Simulation summary

| Formula | Space group | System | Theory | Remark | Result |
|---|---|---|---|---|---|
| Sn2MnSe3S3 | Cm | - | LDA | - | net magnetic moment 0.33 μB/atom |
| Cu2In3Au2 | C2/m | - | PBEsol | - | density of states within about 0.2 eV of the Fermi level 0.332 states/eV per atom |
| Sc10Bi5Sb3Te2 | Amm2 | - | PBEsol | - | volume 25.3 Å³/atom |
| NbCoNiAl | F-43m | -1.5% biaxial strain in the (001) plane | LDA | - | theoretical band gap 0.00 eV |
| RuO4 | C2/c | -1% biaxial strain in the (100) plane | HSE06+D3(BJ) | doubtful | hole mass (harmonic mean over directions) 2.281 m_e |
| Ta4V3 | P6/mmm | - | HSE06 | - | density of states within about 0.2 eV of the Fermi level 0.712 states/eV per atom; shear modulus (Hill average) 57.28 GPa; Young's modulus (Hill average) 157.6 GPa; elastic constant C11 266.2 GPa; elastic constant C12 189.8 GPa; elastic constant C13 164.8 GPa |
| CuIn4GaO8 | F-43m | - | BEEF-vdW | - | net magnetic moment 0.02 μB/atom |
| NiAs-type PtSn | - | - | LDA | - | density of states within about 0.2 eV of the Fermi level 0.355 states/eV per atom; mean Fermi velocity 9.955 10⁵ m/s; shear modulus (Hill average) 48.09 GPa; Young's modulus (Hill average) 131.2 GPa; elastic constant C11 199.8 GPa; elastic constant C12 154.6 GPa |